DFT results

r²SCAN+rVV10 gives the reaction SiH3CH3(g) → SiH2CH3* + H* (dissociative adsorption) at the two atoms of one dimer (bare Si and bare Si) on otherwise hydrogen-terminated Si(001) 2x1 surface (2.36 nm² surface cell) a new Si-Si bond length in the product of 2.35 Å and a bond distance of the new H-Si bond in the product state of 1.49 Å.